Calculated properties

Crystal; Space group; Theory; Result
triclinic CoCr3P6O24; P1; r²SCAN+U; "cobalt 3d occupation number per atom 6.7; mean energy of the filled cobalt 3d states measured from the Fermi level -5.03 eV; chromium 3d occupation number per atom 3.9; mean energy of the filled chromium 3d states measured from the Fermi level -3.80 eV; phosphorus 3p occupation number per atom 1.0; mean energy of the filled phosphorus 3p states measured from the Fermi level -5.38 eV"
monoclinic Mn11FeP12O48; Pm; r²SCAN+U; "oxygen 2p occupation number per atom 5.0; VBM-referenced center of mass of the occupied O 2p partial DOS -3.46 eV"
monoclinic V2GaO5; C2/c; r²SCAN+U; "oxygen 2p occupation number per atom 5.0; VBM-referenced center of mass of the occupied O 2p partial DOS -3.97 eV"
hexagonal InY3N; P63/mmc; r²SCAN; "nitrogen 2p occupation number per atom 4.1; mean energy of the filled nitrogen 2p states measured from the Fermi level -3.96 eV"
tetragonal CrAlSbO6; P42nm; r²SCAN+U; "aluminum 3p occupation number per atom 0.6; VBM-referenced center of mass of the occupied Al 3p partial DOS -4.42 eV; chromium 3d occupation number per atom 3.9; VBM-referenced center of mass of the occupied Cr 3d partial DOS -3.07 eV; antimony 5s occupation number per atom 0.7; VBM-referenced center of mass of the occupied Sb 5s partial DOS -8.54 eV"
Na3CeSn2S6; C2/m; r²SCAN; "cerium 5d occupation number per atom 2.1; cerium 4f occupation number per atom 1.0; mean energy of the filled cerium 4f states measured from the Fermi level -1.15 eV; tin 5s occupation number per atom 1.7; mean energy of the filled tin 5s states measured from the Fermi level -5.68 eV; tin 5p occupation number per atom 1.7"
hexagonal Al2Zr6P; P-62m; r²SCAN; "zirconium 4d occupation number per atom 3.1; mean energy of the filled zirconium 4d states measured from the Fermi level -1.32 eV; aluminum 3p occupation number per atom 2.4; mean energy of the filled aluminum 3p states measured from the Fermi level -1.65 eV; phosphorus 3p occupation number per atom 3.7; mean energy of the filled phosphorus 3p states measured from the Fermi level -3.96 eV"
Y5Ga2Sn; I4/mcm; r²SCAN; "tin 5s occupation number per atom 1.3; mean energy of the filled tin 5s states measured from the Fermi level -7.61 eV; tin 5p occupation number per atom 3.3; mean energy of the filled tin 5p states measured from the Fermi level -2.23 eV"